Zr3Cr2N5 in C2/m / HSE12s / calculated band gap 0.00 eV
Mo3S2Se4 in Cm, sheet, 1 layer / r²SCAN+D3(BJ) / calculated band gap 1.64 eV
CaTl2Br4 in C2/m, no. 12, (100) slab, 18.3 Å film / HISS / calculated band gap 4.58 eV
AgTl2VCl6, (10-10)-oriented film, about 12 Å thick (on the ordered crystal's own axes) / HSE (remark: doubtful) / calculated band gap 2.47 eV
NiZn2Al6 in P-62m, (10-10) surface, 11.9 Å film / HSE12s / calculated band gap 0.00 eV
Cu4Sn3Bi in Pmm2, no. 25 / SG4 / calculated band gap 0.00 eV
Zn2CdTe3 in Cmc2_1, no. 36, (100) slab, 13.1 Å film / r²SCAN+rVV10 / calculated band gap 2.20 eV
CsAgCl2 in P4/nmm / mBEEF / calculated band gap 2.98 eV; vs lab value: CsAgCl2 (Cmcm): optical gap = 4.38 eV (powder, indirect, microcrystals grown with NaCl additive (Na/Ag = 0.5), Tauc plot)